We ran vdW-DF-C09 on a (101) film of Mn3N2 (about 11 Å thick, with Cd for the outermost Mn) and found that its work function is 3.73 eV.